Simulation summary

the reaction CH3CH2I* → CH2CH2I* + H* on Ru(0001) precovered with 4.9 I per nm² (1.02 nm² cell) was studied in optB88-vdW//rev-vdW-DF2 (remark: the same calculation in rev-vdW-DF2 missed its lab check on clean surfaces' barriers; the clean surface's value is doubtful), where its energy of the transition state less that on the clean surface, both relative to the gas equals 1.70 eV.